DFT results

Within PBEsol, the BeCo(110) surface [Pm-3m] (9.2-Å-thick slab) is found to have a net magnetization of 0.26 Bohr magnetons per atom. Within r2SCAN, the MnFeNi(110) surface [Pmmm] (4.0-Å-thick slab) is found to have a net magnetization of 2.42 Bohr magnetons per atom.